Calculated properties

- double perovskite barium nickel tungstate: HSEsol μ_spin(Ni) 1.73 Bohr magnetons [experiment: ordered moment = 2.3 μB (perovskite, for Ni, neutron diffraction)]